| crystal | system | theory | remark | result |
|---|---|---|---|---|
| mono-Cl-terminated Si(100)-(2×1) (one Cl bonded to each dimer atom) | etch step (*Si)2(*SiCl)Si• + BCl3(g) → (*Si)2(*SiCl)SiCl + BCl2(g) (the dangling bond taking Cl from BCl3), 1.18 nm² surface cell | HSE06-D3(BJ)//r²SCAN+rVV10 with a CCSD(T) cluster correction | not checked against measurements | adsorption energy of the unreacted molecule (negative = exothermic) -0.33 eV; ΔE_rxn (separated reactants → separated products) 0.91 eV; reaction energy to the adsorbed products, referenced to the separated reactants, excluding desorption 0.67 eV; product desorption energy 0.24 eV |
| amorphous SiO2 with a surface OH density of 4.1 nm⁻² | etch step (*O)SiF3 + H2(g) → *OH + SiHF3(g) (H2 breaking the last Si-O back bond; once the site has reacted with 2 HF), reaction site: Si, initial bonds to F: 1.56, 1.57 and 1.57 Å, to O: 1.60 Å, bond broken: 1.60 Å, cell area: 1.45 nm² | HSE06-D3(BJ)//r²SCAN+rVV10 with a CCSD(T) cluster correction | not checked against measurements; one patch of a glass that a learned potential made; one site of one small amorphous model; the surface is metastable, as it has a lower form | adsorption energy of the pre-reaction complex (negative if exothermic) -0.09 eV; ΔE (separated reactants → separated products) 1.31 eV; E(adsorbed products) − E(separated reactants) 0.89 eV |